First-principles data

When dissolved Re in CoSi₂ (space group Fm3̄m) (chemical potentials bounded by the elemental phases or spontaneous vacancy formation, competing compounds not considered) is calculated with optB86b-vdW on r²SCAN geometries (remark: not checked against measurements), the Co-rich equilibrium activation enthalpy of interstitial diffusion, with its most stable site as the zero of energy is 3.35 eV and the Si-rich equilibrium activation enthalpy of interstitial diffusion, with its most stable site as the zero of energy is 2.87 eV. When dissolved Cr in Ta (space group P4₂/mnm) is calculated with r²SCAN (remark: this method missed its lab check), the activation energy for interstitial diffusion at equilibrium, referenced to the most stable site is 3.65 eV. When dissolved Li in RuSi (space group Pm3̄m) (chemical potentials bounded by the elemental phases or spontaneous vacancy formation, competing compounds not considered) is calculated with r²SCAN (remark: not checked against measurements), the Ru-rich equilibrium activation enthalpy of interstitial diffusion, with its most stable site as the zero of energy is 6.79 eV and the Si-rich equilibrium activation enthalpy of interstitial diffusion, with its most stable site as the zero of energy is 6.52 eV. When dissolved Ti in ZrB₂ (space group P6/mmm) (chemical potentials bounded by the elemental phases or spontaneous vacancy formation, competing compounds not considered) is calculated with PBEsol on r²SCAN geometries (remark: not checked against measurements; may not be converged with the cell's size; this route is in doubt), the Zr-rich equilibrium activation enthalpy of interstitial diffusion, with its most stable site as the zero of energy is 11.42 eV and the B-rich equilibrium activation enthalpy of interstitial diffusion, with its most stable site as the zero of energy is 14.66 eV. We ran r²SCAN on dissolved Nb in Ni₂Si (space group Pnma) (chemical potentials bounded by the elemental phases or spontaneous vacancy formation, competing compounds not considered) (remark: not checked against measurements; the whole cell distorts, so it may depend on the cell's size; this route is in doubt) and found that its Ni-rich equilibrium activation enthalpy of interstitial diffusion, with its most stable site as the zero of energy is 5.11 eV and its Si-rich equilibrium activation enthalpy of interstitial diffusion, with its most stable site as the zero of energy is 5.18 eV. When dissolved Nb in Ta4N5 (space group I4/m) (rich limits set by the pure elements or spontaneous vacancies, ignoring other compounds) is calculated with RPBE on r²SCAN geometries (remark: not checked against measurements), the Ta-rich equilibrium activation enthalpy of interstitial diffusion, with its most stable site as the zero of energy is 5.72 eV and the N-rich equilibrium activation enthalpy of interstitial diffusion, with its most stable site as the zero of energy is 7.49 eV. When dissolved Re in NbSi₂ (space group P6₂22) (chemical potentials bounded by the elemental phases or spontaneous vacancy formation, competing compounds not considered) is calculated with r²SCAN (remark: not checked against measurements), the Nb-rich equilibrium activation enthalpy of interstitial diffusion, with its most stable site as the zero of energy is 4.37 eV and the Si-rich equilibrium activation enthalpy of interstitial diffusion, with its most stable site as the zero of energy is 5.98 eV. We ran PBEsol on r²SCAN geometries on dissolved Pd in HfC (space group Fm3̄m) (chemical potentials bounded by the elemental phases or spontaneous vacancy formation, competing compounds not considered) (remark: not checked against measurements) and found that its Hf-rich equilibrium activation enthalpy of interstitial diffusion, with its most stable site as the zero of energy is 6.33 eV and its C-rich equilibrium activation enthalpy of interstitial diffusion, with its most stable site as the zero of energy is 5.74 eV. We ran r²SCAN on dissolved Mo in Pd2Si (space group P-62m) (rich limits set by the pure elements or spontaneous vacancies, ignoring other compounds) (remark: not checked against measurements; a lower, disordered structure isn't counted; this route is in doubt) and found that its Pd-rich equilibrium activation enthalpy of interstitial diffusion, with its most stable site as the zero of energy is 2.82 eV and its Si-rich equilibrium activation enthalpy of interstitial diffusion, with its most stable site as the zero of energy is 3.53 eV. When dissolved Be in MoSi₂ (space group I4/mmm) (chemical potentials bounded by the elemental phases or spontaneous vacancy formation, competing compounds not considered) is calculated with r²SCAN (remark: not checked against measurements; may not be converged with the cell's size; this route is in doubt), the Mo-rich equilibrium activation enthalpy of interstitial diffusion, with its most stable site as the zero of energy is 5.36 eV and the Si-rich equilibrium activation enthalpy of interstitial diffusion, with its most stable site as the zero of energy is 4.65 eV. When dissolved Mo in Nb4N3 (space group I4/mmm) (rich limits set by the pure elements or spontaneous vacancies, ignoring other compounds) is calculated with PBEsol on r²SCAN geometries (remark: not checked against measurements; this route is in doubt), the Nb-rich equilibrium activation enthalpy of interstitial diffusion, with its most stable site as the zero of energy is 9.00 eV and the N-rich equilibrium activation enthalpy of interstitial diffusion, with its most stable site as the zero of energy is 11.03 eV. When dissolved W in TiSi (space group Pnma) (rich limits set by the pure elements or spontaneous vacancies, ignoring other compounds) is calculated with RPBE on r²SCAN geometries (remark: not checked against measurements; this route is in doubt), the Ti-rich equilibrium activation enthalpy of interstitial diffusion, with its most stable site as the zero of energy is 5.23 eV and the Si-rich equilibrium activation enthalpy of interstitial diffusion, with its most stable site as the zero of energy is 6.71 eV. When dissolved Mn in Nb₂N (space group P3̄1m) (chemical potentials bounded by the elemental phases or spontaneous vacancy formation, competing compounds not considered) is calculated with RPBE on r²SCAN geometries (remark: not checked against measurements), the Nb-rich equilibrium activation enthalpy of interstitial diffusion, with its most stable site as the zero of energy is 3.80 eV and the N-rich equilibrium activation enthalpy of interstitial diffusion, with its most stable site as the zero of energy is 5.01 eV. We ran PBEsol on r²SCAN geometries on dissolved Sn in Ni₃Si (space group Pm3̄m) (chemical potentials bounded by the elemental phases or spontaneous vacancy formation, competing compounds not considered) (remark: not checked against measurements; a lower, disordered structure isn't counted; this route is in doubt) and found that its Ni-rich equilibrium activation enthalpy of interstitial diffusion, with its most stable site as the zero of energy is 7.39 eV and its Si-rich equilibrium activation enthalpy of interstitial diffusion, with its most stable site as the zero of energy is 5.79 eV. We ran PBEsol on r²SCAN geometries on dissolved Ta in ZrSi2 (space group Cmcm) (rich limits set by the pure elements or spontaneous vacancies, ignoring other compounds) (remark: not checked against measurements) and found that its Zr-rich equilibrium activation enthalpy of interstitial diffusion, with its most stable site as the zero of energy is 4.06 eV and its Si-rich equilibrium activation enthalpy of interstitial diffusion, with its most stable site as the zero of energy is 5.79 eV. We ran RPBE on r²SCAN geometries on dissolved Ti in WC (space group P6̄m2) (chemical potentials bounded by the elemental phases or spontaneous vacancy formation, competing compounds not considered) (remark: not checked against measurements) and found that its W-rich equilibrium activation enthalpy of interstitial diffusion, with its most stable site as the zero of energy is 10.90 eV and its C-rich equilibrium activation enthalpy of interstitial diffusion, with its most stable site as the zero of energy is 11.30 eV.